| crystal | symmetry | theory | remark | result |
|---|---|---|---|---|
| Fr₆H₂Br₃Cl | Cm, no. 8 | GGA-PBEsol | doubtful | hole effective mass mh* harmonically averaged over directions 5.562 m_0 |
| sodium copper carbide NaCuC₂ | P4/mmm, no. 123 | DFT-LDA | - | hole effective mass mh* harmonically averaged over directions 1.631 m_0 |
| lutetium scandium gallium nitride LuSc₃GaN₅ | R3m, no. 160 | r²SCAN | - | hole effective mass mh* harmonically averaged over directions 0.586 m_0 |
| gallium selenide Ga₂Se₅ | C2/m, no. 12 | rVV10 | - | hole effective mass mh* harmonically averaged over directions 0.768 m_0; G_Hill 14.18 GPa; isotropic Young's modulus in the Voigt–Reuss–Hill (VRH) scheme 35.61 GPa; Poisson's ratio (Hill) 0.255 |
| CuAuZnSiSe₄ | I4̄, no. 82 | BEEF-vdW | doubtful: the gap is so narrow that the bands may be inverted | hole effective mass mh* harmonically averaged over directions 0.125 m_0 |
| KNa₅H₄F₂ | Cmmm, no. 65 | GGA-PBEsol | - | hole effective mass mh* harmonically averaged over directions 1.364 m_0; G_Hill 20.37 GPa; isotropic Young's modulus in the Voigt–Reuss–Hill (VRH) scheme 49.43 GPa; highest Γ-point phonon frequency of the simulation cell 935.0 cm⁻¹; mixing energy relative to K₃H₂F and Na₃H₂F in the I4/mmm structure 25.29 meV atom⁻¹; Poisson's ratio (Hill) 0.213 |
| lithium rhodium sulfide LiRhS₂ | P3̄m1, no. 164 | vdW-DF-cx | - | hole effective mass mh* harmonically averaged over directions 1.209 m_0 |
| PtSiO₃ | C2/m, no. 12 | rSCAN | doubtful | hole effective mass mh* harmonically averaged over directions 2.804 m_0 |
| H4SnNBr3 | R3 | r2SCAN+rVV10 | - | hole effective mass mh* harmonically averaged over directions 0.290 m_0 |
| sodium tin gallium fluoride NaSnGaF₆ | P3, no. 143 | rVV10 | doubtful | hole effective mass mh* harmonically averaged over directions 7.034 m_0 |
| Al₅As₂P₃ | R3m, no. 160 | SG4 | - | hole effective mass mh* harmonically averaged over directions 0.343 m_0 |
| CsGeF3 | P21/m | MGGAC | doubtful | hole effective mass mh* harmonically averaged over directions 1.869 m_0 |
| Al₂CO (aluminum monoxycarbide) | R3̄m, no. 166 | r²SCAN | - | hole effective mass mh* harmonically averaged over directions 0.619 m_0 |
| K₅H₄F | R3̄m, no. 166 | DFT-LDA | - | hole effective mass mh* harmonically averaged over directions 2.153 m_0 |
| copper indium tin telluride CuInSnTe₄ | I4̄, no. 82 | r2SCAN+SOC | - | hole effective mass mh* harmonically averaged over directions 0.157 m_0 |
| InAsO₄ (indium(III) arsenate) | I4₁/amd, no. 141 | vdW-DF-cx | - | hole effective mass mh* harmonically averaged over directions 2.552 m_0 |
| MgCd2HgSe4 | I-42m | GGA-PBEsol | - | hole effective mass mh* harmonically averaged over directions 0.181 m_0; G_Hill 14.91 GPa; isotropic Young's modulus in the Voigt–Reuss–Hill (VRH) scheme 40.72 GPa; stiffness matrix element C11 61.21 GPa; stiffness matrix element C12 44.50 GPa |
| Cd₂Mg₄S₅O | Cm, no. 8 | r²SCAN | - | hole effective mass mh* harmonically averaged over directions 0.584 m_0; highest Γ-point phonon frequency of the simulation cell 492.4 cm⁻¹; mixing energy relative to CdMg₂O₃ and CdMg₂S₃ in the P3m1 structure 47.03 meV atom⁻¹ |
| Ge3S5Te | P31m | rSCAN | - | hole effective mass mh* harmonically averaged over directions 0.557 m_0 |
| zinc indium aluminum oxide Zn₂InAl₃O₈ | R3̄m, no. 166 | GGA-PBEsol | - | hole effective mass mh* harmonically averaged over directions 1.766 m_0; G_Hill 90.70 GPa; isotropic Young's modulus in the Voigt–Reuss–Hill (VRH) scheme 233.1 GPa; stiffness matrix element C11 308.0 GPa; stiffness matrix element C12 111.7 GPa |
| Zr₂TeSe₆ | C2/m, no. 12 | OFR2 | doubtful | hole effective mass mh* harmonically averaged over directions 1.157 m_0 |
| GaAl2InAs2PSb | Pm | HSE | - | hole effective mass mh* harmonically averaged over directions 0.197 m_0; mixing energy relative to GaAl₃As₂PSb and GaIn₃As₂PSb in the Pm structure -1.02 meV atom⁻¹ |
| CdLuAlSe₃Te | P1, no. 1 | optB86b-vdW | - | hole effective mass mh* harmonically averaged over directions 1.314 m_0 |
| SbFeO₃ | Pm, no. 6 | HSE | not the ground state | hole effective mass mh* harmonically averaged over directions 0.897 m_0; largest single-site spin moment (m_max) 3.973 μ_B |